{"compound": "Zr adatom on Ni(111)", "method": "transition-state theory on RPBE", "remark": "the same calculation in r2SCAN+rVV10 missed its lab check on barriers; only a scale, as the barrier is under 3 kT", "per-path rate constant for hopping in the lowest-barrier direction at 250 °C [s⁻¹]": 1.8e+11, "per-path rate constant for hopping in the lowest-barrier direction at 400 °C [s⁻¹]": 3.1e+11}
{"compound": "lone Cu adatom on the Ge-alloyed Co(0001) surface, with Ge in 25% of top-layer sites", "method": "transition-state theory on r2SCAN+rVV10 with RPBE's prefactor", "remark": "not checked against measurements; the added element's arrangement is assumed", "per-path rate constant for hopping in the lowest-barrier direction at 25 °C [s⁻¹]": 8.3e+06, "per-path rate constant for hopping in the lowest-barrier direction at 100 °C [s⁻¹]": 9.5e+07, "per-path rate constant for hopping in the lowest-barrier direction at 250 °C [s⁻¹]": 1.5e+09, "per-path rate constant for hopping in the lowest-barrier direction at 400 °C [s⁻¹]": 7.2e+09}
{"compound": "individual Ru ad-atom on Ru(0001) whose topmost layer has one in four atoms replaced by Pd", "method": "transition-state theory on PBEsol with r2SCAN+rVV10's prefactor", "remark": "not checked against measurements; the added element's arrangement is assumed", "per-path rate constant for hopping in the lowest-barrier direction at 25 °C [s⁻¹]": 2.1e-13, "per-path rate constant for hopping in the lowest-barrier direction at 100 °C [s⁻¹]": 2.7e-08, "per-path rate constant for hopping in the lowest-barrier direction at 250 °C [s⁻¹]": 0.018, "per-path rate constant for hopping in the lowest-barrier direction at 400 °C [s⁻¹]": 31}
{"compound": "Ti adatom on Ir(111)", "method": "transition-state theory on PBEsol with r2SCAN+rVV10's prefactor", "remark": "the same calculation in r2SCAN+rVV10 missed its lab check on barriers", "per-path rate constant for hopping in the lowest-barrier direction at 25 °C [s⁻¹]": 240000, "per-path rate constant for hopping in the lowest-barrier direction at 100 °C [s⁻¹]": 6.7e+06, "per-path rate constant for hopping in the lowest-barrier direction at 250 °C [s⁻¹]": 3e+08, "per-path rate constant for hopping in the lowest-barrier direction at 400 °C [s⁻¹]": 2.4e+09}